First-principles data

Calculations on the oxidative addition [Ir(Me-amd)(CO)] + CH3OH → [IrH(Me-amd)(CH3O)(CO)] in the gas phase (Me-amd: N,N'-dimethylacetamidinate) with ωB97M-V//ωB97X-D3(BJ) (remark: this method missed its lab check on transition metals' reaction enthalpies) yield a 298 K reaction enthalpy of -126.9 kJ/mol, a reaction Gibbs free energy (T = 100 °C, p = 1 bar) of -60.0 kJ/mol, a reaction Gibbs free energy (T = 200 °C, p = 1 bar) of -41.9 kJ/mol, a reaction Gibbs free energy (T = 300 °C, p = 1 bar) of -24.0 kJ/mol and a reaction Gibbs free energy (T = 400 °C, p = 1 bar) of -6.4 kJ/mol. Calculations on the Sc_Hf–Si_Hf pair in monoclinic HfO2 [P21/c] (charge -2, spin 1/2, about C1 symmetry, nucleus: Sc with 7 O at 2.05 to 2.31 Å, part of the defect, 2.88 Å from the atom with the most spin) with PBEsol on HSE06 geometries (remark: transition-metal guests' couplings missed their lab check) yield an a_iso(⁴⁵Sc) of 7.90 MHz and an axial anisotropic part b of the scandium-45 hyperfine tensor (A∥ = a + 2b) of 0.86 MHz.